Simulation summary

* In3Al2AsSb4 [Imm2], neutral Sb-on-In antisite (site 3 of 3), 30-atom cell, from the pure elements: PBEsol E_f 1.46 eV
* KCr5Se8 [C2/m], neutral V_Se center (site 4 of 4), 28-atom cell, from the pure elements: optPBE-vdW (remark: doubtful: it includes the strain energy of another functional's geometry) E_f 2.52 eV
* CrAs2 [Pnn2], neutral Cu_i center, 36-atom cell, As-rich: SCAN+rVV10 (remark: doubtful: it includes the strain energy of another functional's geometry) E_f 2.07 eV
* NaCr5Se8 [C2/m], neutral V_Se center (site 4 of 4), 28-atom cell, from the pure elements: LDA (remark: doubtful: it includes the strain energy of another functional's geometry) E_f 2.37 eV
* Mg2Rh2Zn [P4/mbm], neutral Mg_i center, 40-atom cell, from the pure elements: HSE06 (remark: doubtful: it includes the strain energy of another functional's geometry) E_f -0.18 eV
* Y2RuCoSi2 [P-4m2], neutral H_i center, 24-atom cell, from the pure elements: WC (remark: doubtful: it includes the strain energy of another functional's geometry) E_f -0.81 eV
* LaMnRuP2 [I-4m2], neutral La vacancy, 25-atom cell, from the pure elements: PBEsol E_f 4.22 eV
* LaRh2GaGe [I4mm], neutral Ge-on-Rh antisite, 25-atom cell, from the pure elements: PBEsol E_f 1.59 eV
* LiCaN [P42/mmc], neutral Ca vacancy, 24-atom cell, from the pure elements: PBEsol E_f 5.35 eV
* La2Ir4RhGe3 [P-4m2], neutral La vacancy, 30-atom cell, from the pure elements: PBEsol E_f 4.91 eV
* Fe2ZnGa [P4/mmm], neutral V_Zn center, 32-atom cell, from the pure elements: r2SCAN E_f 1.22 eV
* AlAsSe3 [C2/m], neutral V_Se center (next to 2 Al and 1 As), 30-atom cell, from the pure elements: SevenNet-0+D3(BJ) (machine-learned potential) E_f 1.38 eV